Computed values

Crystal & Space group & System & Functional & Result & measured \\
\hline
WMo$_{2}$ & P$\bar{3}$m1 & (10$\bar{1}$0) surface plane, 15.4 Å thick film & PBEsol & density of states N(E) averaged over approximately E$_{F}$ ± 0.2 eV 0.633 states/eV per atom & - \\
ordered BiSbS$_{0.5}$Te$_{2.5}$ & Pm & - & HSE06@PBE & calculated electronic band gap 0.5 eV & - \\
LuNi$_{4}$As$_{2}$ & P4$_{2}$/mnm & (001) surface plane, 5.6 Å thick film & PBEsol & γ$_{surf}$ 1.8 J/m2 & - \\
Co$_{4}$Ni$_{3}$PtB$_{4}$ & Amm2 & - & PBEsol & largest local magnetic moment (spin contribution) 0.904 μB; mixing energy relative to CoNiB and CoPtB in the Fmmm structure -13.76 meV atom⁻¹ & - \\
TaNbN2 & Pmm2 & neutral Nb vacancy, 32-atom cell, from the pure elements & PBE & E$_{f}$ 3.4 eV & - \\
TiV$_{4}$Si$_{3}$ & I4/mcm & (101) surface plane, 8.5 Å thick film & PBE & γ$_{surf}$ 2.0 J/m2 & - \\
tetragonal BaO$_{2}$ & I4/mmm & (001) surface plane, 6.8 Å thick film & PBEsol & conduction band minimum below the vacuum level 2.1 eV & - \\
ordered W$_{0.5}$Mo$_{0.5}$N & I4mm & (110) surface plane, 6.0 Å thick film & PBE & γ$_{surf}$ 1.7 J/m2 & - \\
CuAu3 & Pm-3m & (111) surface, 9.2 Å film & r²SCAN & calculated electronic band gap 0.0 eV & bulk CuAu3 (ordered L1_2, Pm-3m): band gap = 0 eV (metallic, no gap) \\
Ga$_{3}$AsSbP & Cm & - & PBE+D3 & electron band mass 0.06 m₀ & - \\
ordered Cd$_{0.5}$Hg$_{0.5}$S$_{0.5}$Se$_{0.5}$ & R3m & (11$\bar{2}$0) surface plane, 8.6 Å thick film & HSE06 & ionization potential (IP) 6.2 eV & - \\
LaAlO$_{3}$ & Imma & - & optB86b-vdW & calculated widest band gap in the vicinity of the Fermi level 3.861 eV; calculated energy gap between occupied and unoccupied states 3.861 eV & LaAlO3 (perovskite): band gap = 5.6 eV (d-state bandgap) \\